DFT results

formula, case, method, remark, "monolayer height, measured from the uncoated surface's highest atom to the molecules' highest atom with H omitted [Å]"
clean MgO(100) surface, "ordered monolayer of the sulfonic acid C18H38O3S (R-SO3H → RSO3* + H*, R = octadecyl, H* on a surface anion), 3.25 molecules per nm², 2 per cell", rev-vdW-DF2, this kind of calculation missed its lab check, 16.4
pristine (110) surface of rutile GeO2, "ordered monolayer of the carboxylic acid C19H38O2 (R-COOH → RCOO* + H*, R = octadecyl, H* on a surface anion), 3.74 molecules per nm², 2 per cell", rev-vdW-DF2, this kind of calculation missed its lab check; sensitive to the slab's thickness, 16.7
bare monoclinic ZrO2(001), "ordered monolayer of the carboxylic acid C19H38O2 (R-COOH → RCOO* + H*, R = octadecyl, H* on a surface anion), 2.48 molecules per nm², 2 per cell", rev-vdW-DF2, this kind of calculation missed its lab check; includes a rearrangement of the surface, 11.6
"Al2O3(1-102) (α phase, clean surface)", "ordered monolayer of the phosphonic acid C12H27O3P (R-PO(OH)2 → RPO3H* + H*, R = dodecyl, H* on a surface anion), 4.11 molecules per nm², 1 per cell", rev-vdW-DF2, this kind of calculation missed its lab check, 13.6
clean AlN(10-10) surface, "ordered monolayer of the phosphonic acid C6H6F9O3P (R-PO(OH)2 → RPO3H* + H*, R = 1H,1H,2H,2H-perfluorohexyl, H* on a surface anion), 2.59 molecules per nm², 2 per cell", rev-vdW-DF2, "this kind of calculation missed its lab check; protons moved, so the layer isn't quite the equation's product", 8.1
bare Pt(111), "ordered monolayer of the carboxylic acid C11H5F17O2 (R-COOH → RCOO* + ½ H2, R = 1H,1H,2H,2H-perfluorodecyl), 3 molecules per nm², 1 per cell", rev-vdW-DF2, this kind of calculation missed its lab check, 13.0
(110) face of bare tantalum, "ordered monolayer of the alkyne C20H38 (R-C≡CH → RCC* + ½ H2, R = octadecyl), 3.72 molecules per nm², 2 per cell", rev-vdW-DF2, this kind of calculation missed its lab check, 17.3
(100) face of bare copper, "ordered monolayer of the alcohol C12H26O (R-OH → RO* + ½ H2, R = dodecyl), 3.94 molecules per nm², 1 per cell", rev-vdW-DF2, this kind of calculation missed its lab check, 11.8
(111) face of bare aluminum, "ordered monolayer of the sulfonic acid C6H6O3S (R-SO3H → RSO3* + ½ H2, R = phenyl), 4.15 molecules per nm², 2 per cell", rev-vdW-DF2, this kind of calculation missed its lab check, 6.9
(111) face of bare gold, "ordered monolayer of the carboxylic acid C13H10O2 (R-COOH → RCOO* + ½ H2, R = biphenyl-4-yl), 3.43 molecules per nm², 1 per cell", rev-vdW-DF2, this kind of calculation missed its lab check; without the herringbone reconstruction, 8.9
bare rutile TiO2(110), "ordered monolayer of the carboxylic acid C12H24O3 (R-COOH → RCOO* + H*, R = 11-hydroxyundecyl, H* on a surface anion), 5.23 molecules per nm², 2 per cell", rev-vdW-DF2, "this kind of calculation missed its lab check; sensitive to the slab's thickness; not every molecule is bonded to the surface; protons moved, so the layer isn't quite the equation's product", 15.5
(0001) face of bare cobalt, "ordered monolayer of the carboxylic acid C7H5F9O2 (R-COOH → RCOO* + ½ H2, R = 1H,1H,2H,2H-perfluorohexyl), 3.17 molecules per nm², 1 per cell", rev-vdW-DF2, this kind of calculation missed its lab check, 9.3
(111) face of bare nickel, "ordered monolayer of the phosphonic acid C11H23O3P (R-PO(OH)2 → RPO3H* + ½ H2, R = undec-10-enyl), 3.85 molecules per nm², 1 per cell", rev-vdW-DF2, this kind of calculation missed its lab check, 12.5
bare W(110), "ordered monolayer of the carboxylic acid C12H25NO2 (R-COOH → RCOO* + ½ H2, R = 11-aminoundecyl), 4.72 molecules per nm², 1 per cell", rev-vdW-DF2, "this kind of calculation missed its lab check; a carboxylate has bent over, and binds through its carbon too", 14.3